Calculated properties

Formula; Symmetry; Theory; ρ(300 K) [uOhm cm]
CaRhO3; Cmcm; PBEsol; 140.0